Q: What does r2SCAN+rVV10 give for hydroxylated bixbyite Y2O3(111), with 3.1 bridging OH per nm², after adsorbing 1.0 HCl per nm² (1.94 nm² cell) (remark: a rebuilt layer, which a real surface needn't reach; from a provisional projection)?
A: The mean ICOHP of the intact back bonds to Y before the modification (surface O bonded to 1 H of the added atoms) is -4.42 eV and the mean ICOHP of the intact back bonds to Y after the modification (surface O bonded to 1 H of the added atoms) is -2.55 eV.